compound & space group & system & functional & remark & result \\
\hline
NH$_2$NH on Ru(0001) in the presence of preadsorbed Cp (1.3 × 10¹⁴ cm⁻²) & - & slab area 1.59 × 10⁻¹⁴ cm² per cell & RPBE//rev-vdW-DF2 & the same calculation in rev-vdW-DF2 missed its lab check on clean surfaces & formation energy referenced to gas-phase NH$_3$ and H$_2$ 1.35 eV \\
α-cristobalite SiO$_2$(101) surface with 4.9 single silanol groups per nm² & - & Hf atom (in C7H11HfO2; bonded to 2 O and 5 C, and to O of the surface) of the adsorbed product of the step O-Hf(MeCp)2(OMe)* + H2O → O-Hf(MeCp)(OH)(OMe)* + MeCpH (earlier: Hf(MeCp)2Me(OMe) binds at O-H and loses Me as CH4), surface coverage 0.61 nm⁻² & HSE06 ΔSCF on r²SCAN+rVV10 geometries & its lab check passed, but had no case like this; its calibration, in a metal, may not carry over; the product may have lower forms; less sure for a transition metal in a compound & Hf 4f7/2 binding energy (referenced to the vacuum level of the adsorbate-free surface, calibrated to one measured line) 22.10 eV \\
RhH(PF$_3$)$_4$ on Al/Rh-terminated RhAl(110) with 1.7 preadsorbed CH$_3$CH(CH$_2$)CH$_3$ per nm² & - & slab area 1.77 × 10⁻¹⁴ cm² per cell & optB88-vdW//rev-vdW-DF2 & the same calculation in rev-vdW-DF2 missed its lab check on clean surfaces & adsorption energy, with more negative values meaning stronger binding -1.08 eV; weakening of adsorption relative to the clean surface (positive if weaker) -0.30 eV \\
free pair of neutral chromium and strontium atoms & - & lowest potential curve found, separated-atom asymptote set to zero & scalar-relativistic MP2 & not checked against measurements & E$_{int}$ at R = 0.35 Å 4249.0 eV; E$_{int}$ at R = 0.4 Å 2913.7 eV; E$_{int}$ at R = 0.45 Å 2077.0 eV; E$_{int}$ at R = 0.5 Å 1527.7 eV; E$_{int}$ at R = 0.6 Å 870.3 eV; E$_{int}$ at R = 0.7 Å 518.1 eV \\
Mo$_4$P$_3$ & Pnma & - & optB88-vdW//rev-vdW-DF2 & not checked against measurements & harmonic formation enthalpy at 298 K relative to solid Mo and black P -0.522 eV atom⁻¹ \\
tetragonal (P42/nmc) HfO2 with Bi on 6.25% of the cation sites and compensating vacancies on 1.56% of the O sites & - & stress-free, one quasi-random Hf30Bi2O63 cell & r²SCAN+rVV10 & not checked against measurements; the tetragonal cell is distorted, and is tetragonal only on average & shortest edge length of the pseudo-cubic unit cell 5.091 Å; b$_{pc}$ (a$_{pc}$ ≤ b$_{pc}$ ≤ c$_{pc}$) 5.101 Å; length of the longest pseudocubic cell edge 5.168 Å \\
Ca-doped polar orthorhombic HfO$_2$ (Pca2₁) with Ca on 3.12% of cation sites and charge-compensating vacancies on 1.56% of O sites & - & zero stress, single Hf$_{31}$CaO$_{63}$ SQS, homogeneous polarization switching via Pbcm, O ions crossing the cation planes & HSE06 on r²SCAN+rVV10 geometries & - & calculated E$_g$ (at the transition state) 4.9 eV \\
bare (100) face of TiN & - & reaction RuCp2 → C10H9Ru* + H* (by C-H scission, with the H going to the surface's N; RuCp2 = bis(cyclopentadienyl)ruthenium) at a full inhibitor layer of 3-hexyne (bound by hexyne → C6H9* + ½ H2; 2.8 per nm²), 1.78 nm² of surface per supercell & rev-vdW-DF2//r²SCAN+rVV10 & not checked against measurements; a spectator ligand has slipped on or left its metal; an unconfirmed saddle; its electronic state is in doubt & transition-state energy relative to the adsorbed state 3.33 eV \\
gas-phase dissociation ZrF4(NCMe)⁺ (rearranged) → ZrF3(NCMe) + F⁺ & - & NCMe: acetonitrile & ωB97M-V//ωB97X-D3(BJ) & not checked against measurements & D(0 K) 13.14 eV \\
AlMe2Cl adsorbed on Si0.5Ge0.5(100)-(2×1), with one Cl on each dimer atom & - & coverage 0.82 per nm², intact & rev-vdW-DF2//r²SCAN+rVV10 & not checked against measurements; one random arrangement of the alloy; at best metastable, as a reacted form is lower in r2SCAN+rVV10 & adsorption energy relative to ½ [AlMe2Cl]2 0.17 eV \\
Pt$_5$SiTl & P4/mmm & structure optimized with r2SCAN & HSE06 & - & (ρ₀λ)_a, constant mean free path 13.3 ×10⁻¹⁶ Ω m²; ρλ along the c axis at constant λ 18.9 ×10⁻¹⁶ Ω m²; resistivity times electron mean free path (same λ for all states, from the directional mean of the conductivity) 14.8 ×10⁻¹⁶ Ω m² \\
InAs & F-43m & B on In's site at the intrinsic stacking fault on (111), charge 0, relative to its site in the bulk & PBEsol on rescaled r²SCAN geometries (VASP) & not checked against measurements & E$_{site}$ at d = 0.4 Å from the fault center (cation-face side, hexagonal layer) 0.024 eV; relative defect energy ΔE at a hexagonal (h) site 3.1 Å from the fault mid-plane towards the anion-polar face 0.054 eV; site energy at 4.0 Å from the fault center toward the cation face (cubic stacking) -0.020 eV \\
a-InGaZnO (In:Ga:Zn = 1:1:4) & - & O atom (neighbours Zn at 1.98 Å (which has 4 O), Zn at 1.99 Å (4 O), In at 2.19 Å (5 O), In at 2.40 Å (6 O); 2.53 Å from the defect) at interstitial H (charge -1; as H on metal; nearest metals In at 1.8 Å, In at 2.0 Å, Zn at 3.0 Å, Zn at 3.0 Å and Zn at 3.2 Å) & r²SCAN & not checked against measurements; a learned potential made the glass; usually not the lowest form at this charge; includes a lasting rearrangement of the glass; without the cell's charged background, about 0.2 eV higher per unit of positive charge; with the core hole its sign may differ & initial-state O 1s core-level binding energy shift relative to the O average in the defect-free film -0.46 eV; ΔE$_B$(O 1s, initial state) with respect to the same site in the defect-free cell -0.60 eV \\
H at the coincidence interface of Rh(111) with β-Si3N4(0001) & - & one solute atom per 1.56 nm², matched at 25:3 surface cells, rotated by 30°, Si3N4 strained by 2% and 2% & r²SCAN & not checked against measurements; an idealized interface, with no sites tried inside the Si3N4; the host has moments that may be an artifact; includes a transfer of charge that parted faces wouldn't have & free-surface segregation energy from an interstitial site in bulk Rh (negative if bound), solute on the Si$_3$N$_4$ fracture surface -1.34 eV \\
the reaction cyclo[CH(O)CH2CH2CHCHCH]* → cyclo[CH(O)CH2CHCHCHCH]* + H* on Rh(111) & - & - & rev-vdW-DF2 & not checked against measurements & ΔE$_{rxn}$ (species adsorbed separately) -0.17 eV \\
the gas-phase dissociative electron attachment e⁻ + SiFClBrI → SiFClBr + I⁻ & - & - & B2GP-PLYP-D3(BJ)//ωB97X-D3(BJ) & not checked against measurements & thermochemical threshold at 0 K 0.21 eV \\
OH-functionalized 4H-SiC(0001) with one group on each top-layer Si atom & - & bis(ethylcyclopentadienyl)ruthenium adsorbed, 0.98 nm² of surface per supercell & transition-state theory on optB88-vdW//r²SCAN+rVV10 & not checked against measurements; on the hexagonally stacked one of this polytype's two terraces & activation energy for molecular desorption from the Arrhenius equation at 250 °C 0.92 eV; lg(k$_{des}$/s⁻¹), molecular desorption, T = 150 °C 6.6; lg(k$_{des}$/s⁻¹), molecular desorption, T = 250 °C 8.7; lg(k$_{des}$/s⁻¹), molecular desorption, T = 350 °C 10.1; lg(k$_{des}$/s⁻¹), molecular desorption, T = 450 °C 11.1 \\
atomic Cl adsorbed on Si(110), with one H on each top Si atom & - & coverage 0.80 per nm² & r²SCAN+rVV10 & not checked against measurements; a bond of the surface opens & E$_{ad}$ (negative values indicate attraction to the surface) -1.75 eV; E$_{ads}$ (vs. ½ Cl$_2$) -0.44 eV \\
Si–N bond cleavage in Si(CH$_3$)(NH$_2$)$_2$-NHSiH$_3$ (a cluster model of SiCN) by HF together with H$_3$O⁺ in aqueous solution & - & reactants plus 3 explicit H2O, preformed etchant complex conc. 1 M, associative mechanism & ωB97M-V/C-PCM//B3LYP-D4 & this method missed its lab check; the change with temperature is unreliable; probably overstates the barrier, as another protonated group would leave first; another path, with a much lower barrier, may be taken instead; ωB97M-V's Si-N barriers are far below those from measured etch rates & log10 of the Eyring rate constant per bond (s⁻¹) at 80 °C and 1 M preassociated etchant 4.4 \\
bixbyite In2O3 & Ia-3 & Se on O's site, charge 0, atom: O with 4 In at 2.09 to 2.25 Å, 4.3 Å from the defect & PBEsol ΔSCF on r²SCAN geometries & such values missed their lab check & O 1s core-level shift relative to the perfect crystal 0.31 eV \\
gas-phase reaction Zn(NHtBu)2 → Zn(NH2)(NHtBu) + Me2C=CH2 & - & - & PBE0-D3(BJ) & not checked against measurements & reaction enthalpy ΔH$_r$ at T = 298 K 67.9 kJ/mol; ΔS of reaction at T = 298 K and p = 1 bar 196 J/(mol K) \\
amorphous In-Ga-Zn oxide (In:Ga:Zn = 2:1:2) & - & In atom (with a share of the trapped electrons; neighbours O at 2.10, 2.14, 2.16 and 2.47 Å; nearest metal Ga at 2.65 Å; 2.58 Å from the defect) at interstitial H (charge -1; as a hydroxyl; nearest metals Zn at 2.3 Å, In at 2.5 Å, Zn at 2.5 Å, In at 2.6 Å and Ga at 2.7 Å) & r²SCAN & such values missed their lab check, which had only other elements; a learned potential made the glass; it may ionize in a larger cell; metals trap two of the electrons, and in HSE06 such forms are almost never as stable as charge +1; includes a lasting rearrangement of the glass & C_Q (e²qQ/h) of ¹¹⁵In -303 MHz; EFG asymmetry parameter η 0.81 \\
hydroxylated m-ZrO$_2$($\bar{1}$11) with 4.5 × 10¹⁴ bridging OH/cm² & - & Hf(NO3)4 adsorbed, 1.33 nm² of surface per supercell & transition-state theory on HSE06-D3(BJ)//r²SCAN+rVV10 & not checked against measurements; includes a rearrangement of the surface; the adsorbed molecule has a nearly broken bond & activation energy for molecular desorption from the Arrhenius equation at 250 °C 3.73 eV; lg(k$_{des}$/s⁻¹), molecular desorption, T = 150 °C -24.6; lg(k$_{des}$/s⁻¹), molecular desorption, T = 250 °C -16.1; lg(k$_{des}$/s⁻¹), molecular desorption, T = 350 °C -10.3; lg(k$_{des}$/s⁻¹), molecular desorption, T = 450 °C -6.2 \\
a-InGaZnO (In:Ga:Zn = 1:3:6) & - & Ga atom (bonded to 5 O; 3.67 Å from the defect) at an O vacancy holding two H (charge 0; as two H on metals; the missing O was bonded to 1 In, 1 Ga and 2 Zn; nearest metals Ga at 1.8 Å, Zn at 1.8 Å, Zn at 2.5 Å, In at 2.9 Å and Zn at 3.5 Å) & LAK on r²SCAN geometries & such values missed their lab check; a learned potential made the glass; includes a lasting rearrangement of the glass & quadrupole interaction constant C_Q of the ⁷¹Ga nucleus -20.5 MHz \\
Al2O3 on 4H-SiC(0001) & - & O atom (bonded to 3 Al at 1.78 to 1.81 Å; 1.7 Å into the amorphous Al2O3 from the interface at the C face (000-1) of 4H-SiC) in a stack & r²SCAN ΔSCF on HSE06 geometries & atoms' shifts narrowly missed their lab check; one small model of the interface & O 1s binding energy shift relative to the average inside the amorphous Al$_2$O$_3$ 0.25 eV \\
bare W(110) & - & reaction [C6H13S]* + MoCl5 → Cl* + [C6H13S]MoCl4 at a full inhibitor layer of hexanethiol (bound by HexSH → C6H13S* + ½ H2; 6.1 per nm²), less one molecule per cell,, 1.48 nm² cell & r²SCAN+rVV10 & not checked against measurements; from a constrained structure, not a true saddle; the reference layer relaxed to a lower form; the top may be a constrained point on the way into the layer & ΔE‡ relative to the separated reactants -0.74 eV \\
slab model of the orthorhombic Pca21 HfO$_2$ (011) surface (free-standing, 5 cation layers) & - & bulk P ∥ c, clean slab & r²SCAN+rVV10 & not checked against measurements & polar displacement at the film center normalized to the bulk value (along the bulk polar direction) 76 %; modulus of the in-plane polar displacement u$_{IP}$ (cations relative to anions, slab centre) 0.238 Å; surface-normal component of the polar displacement at mid-thickness (cations vs. anions, toward the positive face) 0.080 Å \\
HfO$_2$ in the polar orthorhombic Pca2_1 structure with V replacing 12.5% of the cations and 3.12% of the cation sites left empty for charge compensation & - & zero stress, single Hf$_{27}$V$_4$O$_{64}$ SQS, homogeneous polarization switching via Pbcm, O ions crossing the cation planes & r²SCAN+rVV10 & this method missed its lab check; real films switch at far lower fields & theoretical intrinsic coercivity from the steepest slope of the polarization-reversal path, forward 18.6 MV/cm; intrinsic E$_c$ from the steepest slope of the path (backward) 27.0 MV/cm \\
Sc(OH)F(H$_2$O)-OSc(OH)$_2$(H$_2$O) cluster model of Sc$_2$O$_3$ at the second transition state of Sc–O cleavage by HF(aq) with H$_3$O⁺(aq) & - & 3 further explicit waters, etchant at 1 mol/L, its parts already together, a path on which the metal first binds the new group; at this point: Sc-O breaks & B3LYP-D4/C-PCM & - & Sc-O bond distance (bond to the leaving group) 3.140 Å; magnitude of the unstable-mode frequency 68 cm⁻¹ \\
aqueous Si–N hydrolysis of the Si(OH)$_3$-NH$_2$ cluster model of SiN_x with water as the attacking species & - & neat H₂O, associative path, 6 added explicit H₂O & PBE0-D3(BJ)/SMD//B3LYP-D4 & this method missed its lab check & Gibbs free energy of the reactant complex relative to the separated reactants at 25 °C -0.1 kJ/mol; Gibbs energy of activation Δ‡G for TS1 measured from the isolated reactants (formation of the Si-O bond, 25 °C) 33.3 kJ/mol; free-energy difference at 25 °C (first intermediate, an adduct, minus separated reactants) 28.3 kJ/mol; ΔG of the second intermediate vs. separated reactants (adduct, 25 °C) 39.4 kJ/mol; ΔG(INT3, adduct) vs. separated reactants at 25 °C -12.8 kJ/mol; Gibbs free energy of the fourth transition state (Si-N bond cleavage) relative to the separated reactants at 25 °C 4.0 kJ/mol \\
dissociation of adsorbed CH$_3$CHCH into adsorbed CH$_2$CHCH and H on the Al/Co-terminated CoAl(110) surface & - & - & optB88-vdW//rev-vdW-DF2 & not checked against measurements & ΔE$_{rxn}$ (species adsorbed separately) 0.01 eV \\
Ga vacancy near the interface of Al2O3 on GaN(0001) & - & 1.6 Å inside GaN from its N-polar (000$\bar{1}$) interface with Al$_2$O$_3$ (interface 2), bonded to 4 N & TASK & one site in one model; the defect moves or rebonds away from this site; not converged with the cell's size; the same calculation in HSE06 missed its lab check & effective U for charge state +3 0.74 eV \\